Computed values

Crystal & Symmetry & System & Theory & Remark & Solution energy at the highest saddle point, relative to bulk Fe [eV] \\
\hline
tantalum metal (Ta) & P4$_2$/mnm, #136 & Fe diffusing interstitially & PBEsol on r2SCAN geometries & not checked against measurements & 2.57 \\